First-principles data

amorphous In-Ga-Zn oxide (In:Ga:Zn = 3:1:2), O atom (neighbours Ga at 1.83 Å (which has 4 O), Zn at 1.86 Å (4 O), In at 2.08 Å (5 O); 3.05 Å from the defect) at an O vacancy holding one H (charge +1; as H on metal; the missing O was bonded to 2 In, 1 Ga and 1 Zn; nearest metals In at 2.0 Å, In at 2.2 Å, Ga at 2.3 Å, Zn at 2.9 Å and Ga at 3.3 Å); LAK ΔSCF on r2SCAN geometries (remark: not checked against measurements; a learned potential made the glass; without the cell's charged background, about 0.2 eV higher per unit of positive charge); XPS chemical shift ΔEb of the O 1s level relative to its mean in the defect-free film 0.20 eV
a-InGaZnO4 cooled at a rate of 3 × 10¹² K/s, Zn atom (bonded to 4 O; 3.74 Å from the defect) at an O vacancy (charge 0; the missing O was bonded to 1 In, 1 Ga and 2 Zn; nearest metals Ga at 1.6 Å, Zn at 1.9 Å, Zn at 2.5 Å, In at 2.5 Å and Ga at 3.5 Å); r²SCAN (remark: such values missed their lab check; a learned potential made the glass); C_Q(⁶⁷Zn) 26.9 MHz; asymmetry parameter of the nuclear quadrupole interaction 0.78
OH-terminated amorphous HfO2 (6.7 OH nm⁻²), H2O adsorbed on a full inhibitor layer of butanethiol (bound by BuSH + OH* → C4H9S* + H2O; 3.3 per nm²), 1.19 nm² cell, gas at 10 Pa; transition-state theory on r2SCAN+rVV10 (remark: this method missed its lab check on layers' densities and losses; one patch of a glass that a learned potential made); log10 θeq of the intact molecule at 250 °C, neglecting reactions -5.7
clean Mo(110), ordered monolayer of the thiol C12H23F3S (R-SH → RS* + ½ H2, R = 12,12,12-trifluorododecyl), 4.09 molecules per nm², 2 per cell; rev-vdW-DF2 (remark: this kind of calculation missed its lab check); monolayer thickness d between the uppermost atoms of the uncoated substrate and of the molecules, neglecting H 14.7 Å
the reaction Ir(C2H5)(CO)3* → Ir(CO)3* + C2H5* on Al/Ir-terminated IrAl(110); RPBE//rev-vdW-DF2; transition-state energy relative to the adsorbed reactant 1.32 eV
O vacancy near the interface of monoclinic HfO2(001) on amorphous SiO2, 4.6 Å into the amorphous SiO2 from interface 2, at a site bonded to 2 Si; HSE06 (remark: one site in one model; this method missed its lab check); isotropic 29Si hyperfine parameter at the most spin-polarized atom in charge state +1 -236.9 MHz
a-InZnO (In:Zn = 1:2), O atom (neighbours Zn at 1.97 Å (which has 4 O), Zn at 2.14 Å (4 O), In at 2.25 Å (6 O), In at 2.34 Å (5 O), In at 2.62 Å (6 O); 2.53 Å from the defect) at interstitial H (charge 0; as H on metal; nearest metals Zn at 1.8 Å, Zn at 2.0 Å, In at 2.2 Å, Zn at 3.1 Å and Zn at 3.1 Å); r²SCAN (remark: a learned potential made the glass; the structure isn't a minimum in HSE06; this form is never the stable one in HSE06); s-like net spin within the atom's PAW radius 0.002 electrons; p-projected spin density integrated over the atomic PAW sphere 0.078 electrons
clean (0001) facet of α-phase Al2O3, ordered monolayer of the carboxylic acid C11H5F17O2 (R-COOH → RCOO* + H*, R = 1H,1H,2H,2H-perfluorodecyl, H* on a surface anion), 2.56 molecules per nm², 1 per cell; BEEF-vdW on rev-vdW-DF2 geometries (remark: not checked against measurements); average reaction energy per adsorbate (uncoated surface and gas as reference, negative = favourable) -2.86 eV
S_1 on clean TiN(100); r2SCAN+rVV10 (remark: the program warned about an electronic state); dTS(ad–Ti), shortest, lowest-barrier hop 2.34 Å; perpendicular height at the transition state for the most favourable hop, referenced to the clean surface's highest atom 2.10 Å; net Bader charge at the saddle point of the lowest-energy hopping path -0.98 e; absolute value of the Hirshfeld-projected spin moment on the adatom, easiest-hop TS 0.00 μ_B
amorphous Si3N4 with 4.3 NH2 and 4.3 NH per nm², tris(acetylacetonato)ruthenium adsorbed on a full inhibitor layer of acetic acid (bound by AcOH + NH2* → C2H3O2* + NH3; 4.3 per nm²), less one molecule per cell,, 1.16 nm² cell; HSE06-D3(BJ)//r2SCAN+rVV10 (remark: not checked against measurements; one patch of a glass that a learned potential made; the slab has a lower form); ΔE_ads for the molecularly adsorbed state (negative = stable) -1.22 eV
surface reaction CH3NH_ads → CH3_ads + NH_ads on Mo5Si3(110), Si termination; rev-vdW-DF2 (remark: not checked against measurements); ΔE of reaction with adsorbates at infinite separation -0.40 eV
interstitial O in amorphous In-Ga oxide (In:Ga = 1:5), at a site where it rests at charge 0 as a peroxide ion, with O bonded to Ga at 1.97 Å, Ga at 2.01 Å, and O bonded to Ga at 1.92 Å, Ga at 2.02 Å; HISS (remark: a learned potential made the glass; not checked against measurements, and a related check on crystals missed; a single hole may be bound too weakly; one site in one model); transition level ε(0/−) measured down from the CBM 0.90 eV; transition level ε(−/2−) measured down from the CBM 2.64 eV; transition level ε(0/−) measured from the VBM 3.14 eV; transition level ε(−/2−) measured from the VBM 1.40 eV
perovskite SrTiO3 with 1 Hf for Ti in 8 formula units, stress-free, space group R3, pseudocubic axes a ≤ b ≤ c; LDA (remark: not checked against measurements); lattice constant a 3.881 Å; length of lattice vector b 3.881 Å; cell parameter along the c axis 3.881 Å; Vf.u. 58.45 Å³; ⟨B–X–B⟩ angle (B = octahedral cation, X = bridging anion) 166.9 degrees; greatest deviation of any interaxial angle from 90° 0.2 degrees
amorphous phase of In-Ga-Zn-O with 3:1:1 cation stoichiometry, O atom (neighbours In at 2.12 Å (which has 6 O), In at 2.14 Å (6 O), In at 2.18 Å (5 O), In at 2.28 Å (4 O); 3.66 Å from the defect) at an O vacancy (charge 0; the missing O was bonded to 3 In; nearest metals In at 1.7 Å, In at 2.0 Å, In at 2.6 Å, Zn at 3.3 Å and In at 3.6 Å); LAK on r2SCAN geometries (remark: such values missed their lab check; a learned potential made the glass); C_Q (e²qQ/h) of ¹⁷O -1.15 MHz; asymmetry parameter of the nuclear quadrupole interaction 0.61
H segregated at the Σ7 (21-30)[0001] symmetric tilt grain boundary in hcp Ru, one solute atom per 0.61 nm²; r²SCAN (remark: only its sign was checked against measurements; the host has moments that may be an artifact); Rice-Wang change in work of separation per solute atom, solute left in its as-cleaved position (negative if embrittling) -0.54 eV; Δ(2γ_int), solute left at its as-cleaved site -0.14 J m⁻²
(101)-oriented alpha-cristobalite SiO2 with a silanol number of 4.9 OH/nm2 (all single silanols), reaction O-SiI3* + H → O-SiI2* + HI (ligand's removal by a hydrogen atom; following O-H* + SiI4 → O-SiI3* + HI; the grafted Si is bonded to one O of the surface), 1.63 nm² cell; HSE06-D3(BJ)//r2SCAN+rVV10 with a CCSD(T) cluster correction (remark: not checked against measurements); reaction energy from separated reactants to separated products -0.03 eV; E(adsorbed products before desorption) − E(separated reactants) -0.44 eV; desorption energy of the gaseous byproduct 0.40 eV
clean Cu(111), reaction MoCl5 → MoCl4* + Cl* at a full inhibitor layer of 3-hexyne (bound by hexyne → C6H9* + ½ H2; 2.7 per nm²), 1.48 nm² cell, gas at 10 Pa; transition-state theory on optB88-vdW//r2SCAN+rVV10 (remark: not checked against measurements; from a constrained structure, not a true saddle; the inhibitors move aside, over an unknown barrier; the product can fall back, so it assumes a further step that takes 1 s; with estimated vibrations); log10(net TOF / s⁻¹) at 250 °C, without competing reactions 2.4; log10(net TOF / s⁻¹) at 400 °C, without competing reactions 1.3; log10(net TOF / s⁻¹) at 550 °C, without competing reactions -1.3
reaction [WO4]²⁻ + C2H2O4 ⇌ [WO2(C2O4)(OH)2]²⁻ in aqueous solution, ligand, in any protonation state: oxalate; LC-ωPBE-D3(BJ)/SMD//B3LYP-D4 with no outer waters (remark: not checked against measurements, and ωB97M-V/SMD's mean absolute error on binding constants is 8.1 log units); log Keq at 25 °C 16.1
dissociative electron attachment to gas-phase InHF yielding InF⁻ + H; r2SCAN-D4//ωB97X-D3(BJ) (remark: not checked against measurements); Eth (thermochemical, 0 K) 0.51 eV
an isolated pair of neutral B and Sr atoms, lowest electronic state found, relative to the separate atoms; scalar-relativistic r2SCAN (remark: not checked against measurements); potential energy of interaction with the atoms 1.5 Å apart 5.473 eV; potential energy of interaction with the atoms 1.6 Å apart 3.641 eV; potential energy of interaction with the atoms 1.8 Å apart 1.249 eV; potential energy of interaction with the atoms 2 Å apart -0.412 eV; potential energy of interaction with the atoms 2.2 Å apart -1.217 eV
reaction Ni(cyclo[CCHCHCHCH])(CH2CHCH2)* → Ni(CH2CHCH2)* + cyclo[CCHCHCHCH]* on Ni-terminated δ-Ni2Si(100) (axes b < a < c); optB88-vdW//rev-vdW-DF2 (remark: the same calculation in rev-vdW-DF2 missed its lab check); transition-state energy relative to the adsorbed reactant 0.55 eV
gaseous IrClBr3, name: tribromochloroiridium; ωB97M-V//ωB97X-D3(BJ) (remark: not checked against measurements; a ground state's spin is unsure; spin-contaminated); vertical ionisation energy (VIE) 9.33 eV; vertical electron affinity (VEA) 3.65 eV
clean W(110), inhibitor layer of 1,3-diisopropylimidazol-2-ylidene (bound by IiPr → C9H15N2* + ½ H2), 1.48 nm² cell; optB88-vdW//r2SCAN+rVV10 (remark: r2SCAN+rVV10 missed its lab check on layers' densities and losses); saturation coverage θ_sat (filled until no sites remain or further molecules gain over 2.0 eV less than the first) 2.0 molecules per nm²
lithium- and silicon-codoped wurtzite GaN, with 2.08% and 4.17% of cation sites occupied, respectively, stress-free, one quasi-random Ga45Si2LiN48 cell; r²SCAN (remark: not checked against measurements); thickness-extensional coupling factor squared, k_t² 1.4 %
hydrogenated amorphous silicon carbonitride (SiCN:H) with 39% H (modelled as Si36N22C28H54), reaction Si-H + CH3OH → Si-OCH3 + H2 of one molecule with one Si-H bond, at one 1.5 Å bond picked as typical, with the attacked Si bonded to 1 H, 1 N and 2 C, and the leaving H to 1 Si, at the transition state; r2SCAN+rVV10 (remark: the glass is a bond-switching model); imaginary normal-mode frequency with the remainder of the glass matrix immobilized 580 cm-1; leaving-group distance d(Si–H_lg) at the attacked Si 1.74 Å; Si–O_mol distance at the attacked Si 1.97 Å; distance between the O of the molecule and the transferred H 1.08 Å; interatomic distance from the departing H to the transferring H 1.19 Å
bare NiAl(110), Cl atom (bonded to Mo, and to Al of the surface; one of 2 alike) of intact adsorbed MoO2Cl2, coverage 1.08 per nm²; r2SCAN on r2SCAN+rVV10 geometries; ground-state Bader charge of Cl -0.73 e; Bader charge on Cl in the core-hole state, including the charge of the hole -0.09 e; change in adsorbate Bader electron population from the ground state to the core-hole state (overestimates electron transfer) 0.56
O vacancy occupied by two H in amorphous Ga-Zn oxide with Ga:Zn = 1:5, mean over sites; HISS (remark: a learned potential made the glass; not checked against measurements); vacancy-filling energy per H relative to H2 gas, with charge 0 empty and 0 filled and the Fermi energy at the conduction-band minimum (negative if favorable) -0.12 eV; vacancy-filling energy per H relative to H2 gas, with charge +2 empty and 0 filled and the Fermi energy at the conduction-band minimum (negative if favorable) -0.88 eV
freestanding (010)-oriented ZrO2 thin film 6 cation layers thick, cut from the ferroelectric orthorhombic Pca2_1 phase, polar axis c, with 2 NH3 taken up on each face per 27 Å² cell; HSE06 on r2SCAN+rVV10 geometries (remark: this method missed its lab check; sensitive to the arrangement of H; the k-mesh can miss a band edge); ionisation energy I from bulk Ev (mean of top and bottom faces) 6.04 eV
OH-covered wurtzite CoO(0001) (5.7 bridging OH/nm²) as a model for the native oxide on Co, reaction [C4H9S]* + MoCl5 → Cl* + [C4H9S]MoCl4 at a full inhibitor layer of butanethiol (bound by BuSH + OH* → C4H9S* + H2O; 5.7 per nm²), less one molecule per cell,, 1.40 nm² cell; optB88-vdW//r2SCAN+rVV10 (remark: not checked against measurements; other bonds change too; this method nearly closes the oxide's gap); reaction energy from the separated reactants to the separated products 0.19 eV
2H-tungsten(IV) sulfide [P63/mmc], Vac_W–C_S pair, 2H polytype, at the measured lattice, charge 0; r²SCAN (remark: such values missed their lab check, which had only other elements); W 4f binding energy shift relative to defect-free bulk in the initial-state approximation (single atom 3.1 Å from the defect centre) -0.06 eV; W 4f binding energy shift relative to defect-free bulk in the initial-state approximation (single atom 3.2 Å from the defect centre) -0.09 eV; W 4f binding energy shift relative to defect-free bulk in the initial-state approximation (single atom 3.4 Å from the defect centre) 0.22 eV; W 4f binding energy shift relative to defect-free bulk in the initial-state approximation (single atom 3.5 Å from the defect centre) 0.19 eV; S 2p binding energy shift relative to defect-free bulk in the initial-state approximation (single atom 3.5 Å from the defect centre) -0.01 eV; S 2p binding energy shift relative to defect-free bulk in the initial-state approximation (single atom 3.7 Å from the defect centre) -0.01 eV
gas-phase dissociation In(allyl)2⁻ → In(allyl)⁻ + allyl; ωB97M-V//ωB97X-D3(BJ) (remark: not checked against measurements); dissociation energy at 0 K 2.01 eV
an isolated pair of neutral H and Li atoms, lowest electronic state found, classical scattering by the repulsive part of the potential, by centre-of-mass energy; scalar-relativistic Hartree-Fock (remark: not checked against measurements); σMT(E = 100 eV) 0.218 Å²; σMT(E = 300 eV) 0.0574 Å²